DFT results

1. HfZr$_{2}$SiO$_{8}$ (#10), same cell size and shape as HfZr$_{2}$TiO$_{8}$: PBEsol mean distance to the nearest neighbour 2.092 Å, mean distance from the Si site to its 8 nearest neighbours 2.072 Å
2. TiSn$_{2}$SSe$_{5}$ (#156), under uniaxial strain of +3% in the [11$\bar{2}$0] direction, other dimensions fixed: r2SCAN+D3(BJ) (remark: doubtful: the cells may differ in a second way, such as a distortion that only some of them made, so their differences needn't come from the stated change) mean distance to the nearest neighbour 2.619 Å, shortest distance from Se to its first shell of neighbours 2.556 Å
3. Y2PtSnO6 (R-3), on the lattice of La2PtSnO6: PBEsol mean distance to the nearest neighbour 2.143 Å, mean distance from the Y site to its 3 nearest neighbours 2.261 Å
4. PtNiSi$_{2}$ (#31), under uniaxial strain of +1.5% in the [010] direction, other dimensions fixed: PBEsol mean distance to the nearest neighbour 2.353 Å, shortest distance from Ni to its first shell of neighbours 2.353 Å, longest distance from Ni to its first shell of neighbours 2.826 Å